* RbNa2H3 [Immm], neutral H interstitial, 30-atom cell: DFT-r2SCAN net magnetic moment of the simulation cell (spin only) 1 μ_B, max. atomic spin moment ms 0.050 μ_B
* Ag2MnI4 [P-42m], Ga substituting for Mn, 1 in 4: r²SCAN+D3(BJ) net magnetic moment of the simulation cell (spin only) 16 μ_B, max. atomic spin moment ms 4.526 μ_B
* ordered Mg0.8Cd0.2Te [Cm, no. 8], neutral vacancy on the magnesium sublattice (VMg) (site 3 of 4), 30-atom cell: SOGGA (remark: doubtful: the moment doesn't fit the electron count, so bands are partly filled on this k-mesh) net magnetic moment of the simulation cell (spin only) 1.438 μ_B, max. atomic spin moment ms 0.152 μ_B
* AgSr2O2Br [R-3m, no. 166], lead atom occupying a silver lattice site (PbAg), 1 in 4: mBEEF net magnetic moment of the simulation cell (spin only) 1 μ_B, max. atomic spin moment ms 0.209 μ_B
* TiInTl2Cl6 [R-3, no. 148], iodine atom occupying a chlorine lattice site (ICl), 1 in 18: BEEF-vdW net magnetic moment of the simulation cell (spin only) 3 μ_B, max. atomic spin moment ms 0.883 μ_B
* 2H-CuScO2, gold atom occupying a scandium lattice site (AuSc), 1 in 8: DFT-r2SCAN net magnetic moment of the simulation cell (spin only) 2 μ_B, max. atomic spin moment ms 0.753 μ_B
* Cu7Ni5 [C2/m, no. 12], platinum atom occupying a nickel lattice site (PtNi) (next to 10 Cu and 2 Ni), 1 in 15: r²SCAN+rVV10 (remark: doubtful) net magnetic moment of the simulation cell (spin only) 5.311 μ_B
* SiO2 [Ibam, no. 72], vanadium atom occupying a silicon lattice site (site 2 of 2), 1 in 12: SOGGA net magnetic moment of the simulation cell (spin only) 0.999 μ_B, max. atomic spin moment ms 0.898 μ_B
* FeLa2LiO6 [R-3, no. 148], vanadium atom occupying an iron lattice site, 1 in 4: DFT-PBEsol (remark: not the ground state) net magnetic moment of the simulation cell (spin only) 9 μ_B, max. atomic spin moment ms 2.230 μ_B
* Cu2O [Pn-3m, no. 224], chromium atom occupying a copper lattice site (CrCu), 1 in 16: DFT-r2SCAN net magnetic moment of the simulation cell (spin only) 5 μ_B, max. atomic spin moment ms 3.968 μ_B
* MoCrF6 [R-3, no. 148], bismuth atom occupying a molybdenum lattice site (BiMo), 1 in 4: DFT-r2SCAN net magnetic moment of the simulation cell (spin only) 21 μ_B, max. atomic spin moment ms 2.626 μ_B
* ZnCoSr2O2Se2 [Cm, no. 8], sulfur atom occupying an oxygen lattice site (SO) (next to 1 Zn), 1 in 8: r²SCAN+rVV10 net magnetic moment of the simulation cell (spin only) 0.000 μ_B, max. atomic spin moment ms 2.280 μ_B
* LiFrPo [P4/nmm, no. 129], neutral hydrogen at an interstitial site (H_i), 24-atom cell: DFT-r2SCAN net magnetic moment of the simulation cell (spin only) 0.985 μ_B, max. atomic spin moment ms 0.384 μ_B
* H4MnPO5F [P-1, no. 2], neutral vacancy on the hydrogen sublattice (VH) (site 2 of 4), 24-atom cell: rVV10 net magnetic moment of the simulation cell (spin only) 9 μ_B, max. atomic spin moment ms 4.303 μ_B
* α-InCuSe2, iron atom occupying a copper lattice site (FeCu), 12.5% Fe: DFT-r2SCAN net magnetic moment of the simulation cell (spin only) 3.074 μ_B, max. atomic spin moment ms 2.906 μ_B
* alpha-MoNiO4 [C2/m, no. 12], magnesium atom occupying a molybdenum lattice site (MgMo) (site 1 of 2), 1 in 4: N12 net magnetic moment of the simulation cell (spin only) 6.001 μ_B, max. atomic spin moment ms 1.450 μ_B
* KMnF3 [Pnma], O substituting for F (3-fold site), 4.17% O: optB88-vdW (remark: not the ground state) net magnetic moment of the simulation cell (spin only) 39 μ_B, max. atomic spin moment ms 4.572 μ_B
* Bi2SO6 [C2/c], H substituting for O (site 1 of 3), 4.17% H: DFT-r2SCAN net magnetic moment of the simulation cell (spin only) 1 μ_B
* AlGaInSb3 [P2, no. 3], titanium atom occupying an indium lattice site (TiIn), 1 in 4: DFT-r2SCAN net magnetic moment of the simulation cell (spin only) 1 μ_B, max. atomic spin moment ms 0.955 μ_B
* GaBiO3 [Pcca, no. 54], zirconium atom occupying a bismuth lattice site (ZrBi), 1 in 8: DFT (LDA) (remark: doubtful) net magnetic moment of the simulation cell (spin only) 0.000 μ_B, max. atomic spin moment ms 0.000 μ_B
* CoCl3, neutral vacancy on the cobalt sublattice (VCo) in a sheet, 32-atom cell: r²SCAN+rVV10 (remark: doubtful: the cell isn't fully relaxed) net magnetic moment of the simulation cell (spin only) 7 μ_B, max. atomic spin moment ms 2.858 μ_B
* Pb2FeAcO6 [R3, no. 146], bismuth atom occupying a lead lattice site (BiPb) (site 2 of 2), 1 in 6: DFT-r2SCAN (remark: doubtful: the moment doesn't fit the electron count, so bands are partly filled on this k-mesh) net magnetic moment of the simulation cell (spin only) 14.11 μ_B, max. atomic spin moment ms 3.998 μ_B
* PbLa2Cl2 [P-3m1, no. 164], neutral vacancy on the chlorine sublattice (VCl), 30-atom cell: r²SCAN+D3(BJ) net magnetic moment of the simulation cell (spin only) 1 μ_B, max. atomic spin moment ms 0.064 μ_B
* MoFeO4 [F-43m, no. 216], tungsten atom occupying a molybdenum lattice site (WMo), 1 in 4: DFT-r2SCAN net magnetic moment of the simulation cell (spin only) 16 μ_B, max. atomic spin moment ms 3.497 μ_B